Simulation summary

According to DD-PBE0 on HSE06 geometries, a complex of a B substitutional on Si and a S substitutional on O (B_Si–S_O) in alpha-quartz silica in #154 (charge 0, spin 1/2, about C1 symmetry, nucleus: Si with 3 O at 1.61 Å and 1 S at 2.09 Å, 2.09 Å from the atom with the most spin) (remark: the isotropic part lacks core polarization) has an isotropic ²⁹Si hyperfine coupling a of 28.7 MHz and an axial ²⁹Si hyperfine coupling b (A∥ = a + 2b) of -0.50 MHz. At the DFT-r2SCAN level, a Ga atom (bonded to 5 O; 3.25 Å from the defect) at an O vacancy (charge 0; the missing O was bonded to 3 Ga; nearest metals Ga at 1.7 Å, Ga at 1.7 Å, Ga at 2.1 Å, Ga at 3.1 Å and Ga at 3.2 Å) in a-Ga2O3 (remark: not checked against measurements; a learned potential made the glass; with the core hole its sign may differ) shows an initial-state Ga 1s binding-energy shift (relative to its element's mean in the defect-free film) of -0.19 eV and an initial-state Ga 1s binding-energy shift (relative to the same atom without the defect) of 0.08 eV. At the DFT-r2SCAN level, a Ga atom (bonded to 4 O at 1.83 to 1.91 Å) (the highest in coupling of 3 such) in amorphous In-Ga-Zn oxide (In:Ga:Zn = 1:4:1) (defect-free, quenched sample 8) (remark: such values missed their lab check; a learned potential made the glass) shows a quadrupole coupling C_Q of ⁷¹Ga of 12.0 MHz and a field-gradient asymmetry η of 0.89. At the DFT-HSE06 level, N_O near the a-Al2O3/a-InGaZnO4 interface (0.4 Å into the amorphous Al2O3 from interface 2, at a site bonded to 2 Al + 2 In) (remark: one site in one model; a metastable level; includes a wider rearrangement of the stack; this method missed its lab check) shows a transition level above valence band of amorphous InGaZnO4 (+2/+1) of 2.13 eV, a transition level below conduction band of amorphous InGaZnO4 (+2/+1) of 0.49 eV, a transition level above valence band of amorphous Al2O3 (+2/+1) of 1.99 eV, a transition level below conduction band of amorphous Al2O3 (+2/+1) of 3.45 eV, a transition level above valence band of amorphous InGaZnO4 (+1/0) of 2.09 eV and a transition level below conduction band of amorphous InGaZnO4 (+1/0) of 0.53 eV.